Simulation summary

Q: What does HSE06 give for amorphous As27Si13Ge5Te28.6Se26.4 (remark: a learned potential made the glass)?
A: The calculated bandgap without tail states is 1.87 eV.

Task: estimate the r2SCAN+D3 result for amorphous SbS (atomic ratio Sb:S = 25:75) (remark: a learned potential made the glass).
Answer: calculated bandgap without tail states 1.28 eV

Q: What does HSE06 give for amorphous As-Se-Te-Sb (33 at.% Se, 22 at.% Te and 6 at.% Sb, balance As) (remark: a learned potential made the glass)?
A: The calculated bandgap without tail states is 1.67 eV.

Task: estimate the HSE06 result for amorphous S-Ge (23 at.% Ge, balance S) (remark: a learned potential made the glass).
Answer: calculated bandgap without tail states 3.11 eV

Q: What does r2SCAN+D3 give for amorphous As-S-Sb-Se (26.6 at.% S, 20 at.% Sb and 14.3 at.% Se, balance As) (remark: a learned potential made the glass)?
A: The calculated bandgap without tail states is 1.51 eV.

Q: What does HSE06 give for amorphous Se-Sb-As (25 at.% Sb and 15 at.% As, balance Se) (remark: a learned potential made the glass)?
A: The calculated bandgap without tail states is 1.98 eV.

Task: estimate the HSE06 result for amorphous Se-As-Sb (24 at.% As and 11.5 at.% Sb, balance Se) (remark: a learned potential made the glass).
Answer: calculated bandgap without tail states 1.98 eV

Task: estimate the HSE06 result for amorphous Se-Sb-Ga-Ge (24 at.% Sb, 12 at.% Ga and 11.5 at.% Ge, balance Se) (remark: a learned potential made the glass).
Answer: calculated bandgap without tail states 1.88 eV

Task: estimate the HSE06 result for amorphous Se-As (18 at.% As, balance Se) (remark: a learned potential made the glass).
Answer: calculated bandgap without tail states 2.20 eV

Q: What does HSE06 give for amorphous Se-Ge-Te (24 at.% Ge and 19.8 at.% Te, balance Se) (remark: a learned potential made the glass)?
A: The calculated bandgap without tail states is 1.94 eV.

Task: estimate the HSE06 result for amorphous Te-Ge-Si (22 at.% Ge and 9 at.% Si, balance Te) (remark: a learned potential made the glass).
Answer: calculated bandgap without tail states 1.37 eV

Q: What does HSE06 give for amorphous Te-Ge (34 at.% Ge, balance Te) (remark: a learned potential made the glass)?
A: The calculated bandgap without tail states is 1.21 eV.